Computed values

HCHO adsorbed on Ru(0001) precovered with 2,3-dimethylbutadiene at 1.3 molecules per nm² (1.59 nm² cell, dmbd: 2,3-dimethylbutadiene) was studied in r²SCAN+rVV10//rev-vdW-DF2 (remark: the same calculation in rev-vdW-DF2 missed its lab check on clean surfaces), where its adsorption energy (negative if bound) equals -1.69 eV.
Within r²SCAN+rVV10, α-quartz SiO2(10-10) with 7.6 vicinal silanols per nm², after adsorbing 3.1 HCl per nm² (1.31 nm² cell) is found to have a number of broken back bonds in the cell of 0.
A recoiling C atom in SiC (P63mc) (4H polytype, on one of the polytype's inequivalent sites, bonded to 4 Si, 192-atom cell at 0 K, kicked along [-1 0.52 0.48 0.73], 45° from pointing at a bonded neighbour, on a line that passes 0.9 Å from the Si atom 4.3 Å ahead) was studied in r²SCAN molecular dynamics, where its greatest kinetic energy of any other atom (after a recoil of 29.7 eV) equals 2.8 eV.
An O atom (bonded to 3 Ga; 2.47 Å from the defect) at an O vacancy with two H 2.7 and 4.2 Å away (charge +2; as one H on metal and a hydroxyl; the missing O was bonded to 3 Ga; the metals nearest to the vacant site are Ga at 2.0 Å, Ga at 2.1 Å, Ga at 2.4 Å, Ga at 2.8 Å and Ga at 3.4 Å) in gallium zinc oxide (amorphous, 5 Ga per 1 Zn) was studied in r²SCAN (remark: not checked against measurements; a learned potential made the glass; without the cell's charged background, about 0.2 eV higher per unit of positive charge; with the core hole its sign may differ), where its initial-state O 1s binding-energy shift (relative to its element's mean in the defect-free film) equals -0.20 eV and its initial-state O 1s binding-energy shift (relative to the same atom without the defect) equals -0.54 eV.